Simulation summary

TASK predicts that a (100) thin film of CaAl2Se4 (about 7 Å thick (on the ordered crystal's own axes)) has an ionization potential of 6.65 eV.
r²SCAN gives the (110) face of LiPdH [No. 123] (3.9 Å film) an ionization potential of 4.45 eV.
HSE06+D3 gives a free-standing 2D crystal of ordered Hf0.5Zr0.5Se1.5Te0.5 [No. 12] (1 layer) an ionization potential of 5.63 eV.
r2SCAN+D3(BJ)-ATM+SOC predicts that a sheet of W2S3Te [P2/m] (3 layers) (remark: doubtful) has an ionization potential of 4.39 eV.
DFT-LDA predicts that the (010) face of InSb3Se6 [No. 11] (6.1 Å film) has an ionization potential of 4.78 eV.
r²SCAN gives the (100) face of RbAgI2 [No. 119] (9.0 Å film) an ionization potential of 5.52 eV.
r²SCAN predicts that the (100) surface of PbTi2O5 [Pmmn] (5.6 Å film) has an ionization potential of 5.57 eV.
HSEsol predicts that a (001) film of GaBr2 (about 10 Å thick, with I for the outermost Br) has an ionization potential of 6.86 eV.
LAK predicts that the (110) face of GaAsO4 [No. 20] (15.0 Å film) has an ionization potential of 9.00 eV.
GGA-PBEsol gives the (10-10) face of NaN3 [No. 166] (5.3 Å film) an ionization potential of 4.13 eV.
GGA-PBEsol gives the (11-20) face of CsCaSbCl6 [No. 149] (3.5 Å film) an ionization potential of 6.62 eV.
HSE gives the (11-20) face of ordered Ga0.2Al0.8As0.2Sb0.8 [No. 160] (8.6 Å film) an ionization potential of 5.29 eV.
r2SCAN+rVV10 gives a free-standing 2D crystal of GeBiSbTe4 [No. 12] (1 layer) an ionization potential of 5.12 eV.
r²SCAN gives the (010) face of Sc2Te3 [No. 12] (6.1 Å film) an ionization potential of 5.07 eV.
SG4 gives the (11-20) face of Pb2CdSnSe4 [No. 160] (10.5 Å film) an ionization potential of 4.59 eV.
r²SCAN predicts that the (11-20) face of ordered Mg0.2Cd0.4Zn0.4Se [No. 160] (8.3 Å film) has an ionization potential of 6.06 eV.
PBE0@PBE gives a free-standing 2D crystal of ordered W0.5Mo0.5Te0.5SSe0.5 (remark: doubtful) an ionization potential of 6.47 eV.
HSEsol gives the (11-20) face of CuPt-ordered GaP0.5As0.5 (7.8 Å film) an ionization potential of 5.61 eV.
MS-B86bl predicts that a sheet of YBr3 [R-3] (4 layers) has an ionization potential of 7.49 eV.
PBEsol+D3 gives the (11-20) face of ordered In0.5Al0.5Sb [No. 160] (9.0 Å film) an ionization potential of 4.67 eV.
N12 gives the (110) face of Cs2SiH6 [No. 225] (8.9 Å film) an ionization potential of 3.93 eV.
TASK predicts that the (110) face of K3ReH6 [No. 225] (9.0 Å film) has an ionization potential of 1.13 eV.
HSE03 predicts that the (110) face of SrYAgSSe2 [No. 63] (11.8 Å film) has an ionization potential of 5.41 eV.
LAK gives the (110) face of ordered AlP0.5Sb0.5 [No. 26] (10.6 Å film) an ionization potential of 5.48 eV.